In-Ga-O in the amorphous phase (In:Ga at. ratio 2:1), O atom (bonded to 3 In and 1 Ga; 3.48 Å from the defect) at interstitial H (charge +1; as a hydroxyl; nearest metals In at 2.5 Å, In at 2.7 Å, Ga at 2.7 Å, In at 2.7 Å and In at 2.9 Å) by r2SCAN (remark: such values missed their lab check; a learned potential made the glass) → quadrupole coupling C_Q of ¹⁷O 2.49 MHz, field-gradient asymmetry η 0.53
In-Zn-O in the amorphous phase (In:Zn at. ratio 1:2), O atom (neighbours Zn at 1.92 Å (which has 3 O), Zn at 1.93 Å (4 O), Zn at 1.97 Å (4 O), Zn at 2.13 Å (5 O); 3.31 Å from the defect) at an O vacancy (charge +2; the missing O was bonded to 1 In and 3 Zn; nearest metals Zn at 2.3 Å, In at 2.4 Å, Zn at 2.8 Å, Zn at 2.9 Å and Zn at 3.0 Å) by HSE06 on r2SCAN geometries (remark: such values missed their lab check; a learned potential made the glass) → quadrupole coupling C_Q of ¹⁷O 2.72 MHz, field-gradient asymmetry η 0.61
In-Zn-O in the amorphous phase (In:Zn at. ratio 5:1), O atom (bonded to 3 In and 1 Zn; 3.26 Å from the defect) at an O vacancy holding one H (charge +1; as H on metal; the missing O was bonded to 4 In; nearest metals In at 2.1 Å, In at 2.2 Å, In at 2.2 Å, In at 2.4 Å and In at 3.8 Å) by HSE06 on r2SCAN geometries (remark: such values missed their lab check; a learned potential made the glass; includes a lasting rearrangement of the glass) → quadrupole coupling C_Q of ¹⁷O -3.45 MHz
amorphous Ga-Zn oxide (Ga:Zn = 1:2), O atom (neighbours Ga at 1.91 Å (which has 4 O), Zn at 2.01 Å (3 O), Zn at 2.01 Å (4 O), Zn at 2.01 Å (4 O); 2.94 Å from the defect) at an O vacancy holding one H (charge +1; as H on metal; the missing O was bonded to 1 Ga and 3 Zn; nearest metals Zn at 1.7 Å, Zn at 2.3 Å, Zn at 2.5 Å, Zn at 2.6 Å and Ga at 3.3 Å) by LAK on r2SCAN geometries (remark: such values missed their lab check; a learned potential made the glass; includes a lasting rearrangement of the glass) → quadrupole coupling C_Q of ¹⁷O 2.15 MHz, field-gradient asymmetry η 0.67
In-Ga-O in the amorphous phase (In:Ga at. ratio 1:2), O atom (bonded to 2 In and 1 Ga; to 2 In and 2 Ga without the defect; 3.14 Å from the defect) at interstitial H (charge -1; as H on metal; nearest metals Ga at 1.6 Å, In at 1.9 Å, Ga at 2.9 Å, Ga at 3.3 Å and In at 3.6 Å) by HSE06 on r2SCAN geometries (remark: such values missed their lab check; a learned potential made the glass; usually not the lowest form at this charge) → quadrupole coupling C_Q of ¹⁷O 5.31 MHz
In-Zn-O in the amorphous phase (In:Zn at. ratio 2:1), O atom (bonded to 3 In at 2.04 to 2.17 Å), quenched sample no. 7, free of defects by r2SCAN (remark: such values missed their lab check; a learned potential made the glass) → quadrupole coupling C_Q of ¹⁷O 2.86 MHz, field-gradient asymmetry η 0.46
amorphous In-Ga-Zn oxide (In:Ga:Zn = 3:1:1), O atom (bonded to 3 In at 2.05 to 2.11 Å), defect-free, quenched sample 7 by r2SCAN (remark: such values missed their lab check; a learned potential made the glass) → quadrupole coupling C_Q of ¹⁷O 5.78 MHz, field-gradient asymmetry η 0.37
In-Zn-O in the amorphous phase (In:Zn at. ratio 1:5), O atom (bonded to 4 Zn; 2.92 Å from the defect) at interstitial H (charge -1; as a hydroxyl; nearest metals Zn at 2.4 Å, Zn at 2.4 Å, Zn at 2.7 Å, Zn at 2.7 Å and Zn at 3.0 Å) by LAK on r2SCAN geometries (remark: such values missed their lab check; a learned potential made the glass; it may ionize in a larger cell; metals trap two of the electrons, and in HSE06 such forms are almost never as stable as charge +1; includes a lasting rearrangement of the glass) → quadrupole coupling C_Q of ¹⁷O -2.29 MHz
amorphous oxide with a metal composition of In:Ga:Zn = 10:1:1, O atom (bonded to 3 In and 1 Zn; to 2 In and 1 Zn without the defect; 3.81 Å from the defect) at an O vacancy holding one H (charge +1; as H on metal; the missing O was bonded to 4 In; nearest metals In at 2.0 Å, In at 2.5 Å, In at 2.6 Å, In at 3.4 Å and In at 4.2 Å) by HSE06 on r2SCAN geometries (remark: such values missed their lab check; a learned potential made the glass) → quadrupole coupling C_Q of ¹⁷O 2.89 MHz
amorphous Ga-Zn oxide (Ga:Zn = 2:1), O atom (bonded to 2 Ga and 1 Zn; 3.33 Å from the defect) at interstitial H (charge -1; as H on metal; nearest metals Ga at 1.6 Å, Zn at 1.8 Å, Ga at 3.0 Å, Ga at 3.1 Å and Ga at 3.2 Å) by HSE06 on r2SCAN geometries (remark: such values missed their lab check; a learned potential made the glass; usually not the lowest form at this charge; includes a lasting rearrangement of the glass; the sign means little, as η is near 1) → quadrupole coupling C_Q of ¹⁷O 3.07 MHz
Ga-Zn-O in the amorphous phase (Ga:Zn at. ratio 5:1), O atom (bonded to 2 Ga and 1 Zn; 2.51 Å from the defect) at interstitial H (charge -1; as H on metal; nearest metals Zn at 1.7 Å, Ga at 1.7 Å, Zn at 2.5 Å, Ga at 2.9 Å and Ga at 3.1 Å) by LAK on r2SCAN geometries (remark: such values missed their lab check; a learned potential made the glass; usually not the lowest form at this charge) → quadrupole coupling C_Q of ¹⁷O 4.51 MHz
amorphous oxide with a metal composition of In:Ga:Zn = 4:1:1, O atom (bonded to 3 In and 1 Zn; 2.85 Å from the defect) at an O vacancy holding one H (charge -1; as H on metal; the missing O was bonded to 4 In; nearest metals In at 1.9 Å, In at 1.9 Å, In at 2.2 Å, In at 2.7 Å and In at 3.9 Å) by HSE06 on r2SCAN geometries (remark: such values missed their lab check; a learned potential made the glass; it may ionize in a larger cell; metals trap two of the electrons, and in HSE06 such forms are almost never as stable as charge +1) → quadrupole coupling C_Q of ¹⁷O 2.80 MHz
In2O3 (amorphous), O atom (bonded to 4 In at 2.13 to 2.46 Å), quenched sample no. 7, free of defects by HSE06 on r2SCAN geometries (remark: such values missed their lab check; a learned potential made the glass; the sign means little, as η is near 1) → quadrupole coupling C_Q of ¹⁷O -2.30 MHz
In-Zn-O in the amorphous phase (In:Zn at. ratio 1:3), O atom (bonded to 1 In and 2 Zn at 1.94 to 2.09 Å), quenched sample no. 7, free of defects by HSE06 on r2SCAN geometries (remark: such values missed their lab check; a learned potential made the glass) → quadrupole coupling C_Q of ¹⁷O -4.98 MHz
Ga-Zn-O in the amorphous phase (Ga:Zn at. ratio 1:1), O atom (bonded to 2 Ga and 2 Zn; 2.98 Å from the defect) at an O vacancy holding one H (charge +1; as H on metal; the missing O was bonded to 2 Ga and 1 Zn; nearest metals Ga at 1.8 Å, Zn at 2.0 Å, Ga at 3.1 Å, Ga at 3.5 Å and Zn at 3.6 Å) by HSE06 on r2SCAN geometries (remark: such values missed their lab check; a learned potential made the glass) → quadrupole coupling C_Q of ¹⁷O 2.22 MHz
amorphous In-Ga oxide (In:Ga = 3:1), O atom (bonded to 3 In; 3.56 Å from the defect) at interstitial H (charge -1; as H on metal; nearest metals In at 1.8 Å, In at 2.0 Å, Ga at 2.9 Å, In at 3.1 Å and In at 3.3 Å) by LAK on r2SCAN geometries (remark: such values missed their lab check; a learned potential made the glass; usually not the lowest form at this charge) → quadrupole coupling C_Q of ¹⁷O 5.41 MHz